| Formula | System | Method | Remark | Result |
|---|---|---|---|---|
| a free-standing (110) film of 4 cation layers cut from rutile (P42/mnm) TiO2 | in-plane lattice relaxed, with areas as cut, bare | r2SCAN+rVV10 | not checked against measurements; the k-mesh can miss a band edge | electron affinity from the bulk CBM, averaged over both surfaces 5.27 eV |
| neutral Ca atom interacting with a neutral Tl atom in vacuum | minimum-energy electronic state among those found | scalar-relativistic r2SCAN | - | energy of the second-lowest electron configuration found relative to the lowest at r = 0.9 Å 0.01 eV; energy of the second-lowest electron configuration found relative to the lowest at r = 1 Å 0.38 eV; energy of the second-lowest electron configuration found relative to the lowest at r = 1.1 Å 0.44 eV; energy of the second-lowest electron configuration found relative to the lowest at r = 1.2 Å 0.34 eV; energy of the second-lowest electron configuration found relative to the lowest at r = 1.3 Å 0.18 eV; energy of the second-lowest electron configuration found relative to the lowest at r = 1.4 Å 0.04 eV |
| gas-phase reaction InCl2(NHEt) → InHCl2 + HN=CHMe | - | ωB97M(2)//PBE0-D3(BJ) | not checked against measurements | one-step enthalpic barrier at 298 K 148.1 kJ/mol |
| gaseous In(NMe3)⁻ | triplet, anion of: (trimethylamine)indium | ωB97X-D3(BJ) | more diffuse functions might bind the anion more; the ion is at best metastable | In Hirshfeld charge -0.89 e; Hirshfeld charge on the trimethylamine ligand -0.10 e; Hirshfeld atomic spin population of indium 1.75; Hirshfeld spin population on the trimethylamine ligand 0.25 |